First-principles data

FeCo2Pd (P4mm, tetragonal)
functional: EAM (force field)
volume per atom: 12.3 Å^3/atom